DFT results

| Compound | System | Method | Remark | Fraction of the CBM probability density in layer 2 from the bottom [%] | Fraction of the CBM probability density in layer 3 from the bottom [%] |
|---|---|---|---|---|---|
| AbA BaB AbA stacked MoS2/MoS2/WS2 heterostructure with WS2 on top | site order bottom to top, uppercase = anion, coherently strained layers | rev-vdW-DF2 with spin-orbit coupling | not checked against measurements | 50 | 13 |